Calculated properties

ordered RhGa₀.₂₅Al₀.₇₅ [#123] by r²SCAN => E_form -1.06 eV atom⁻¹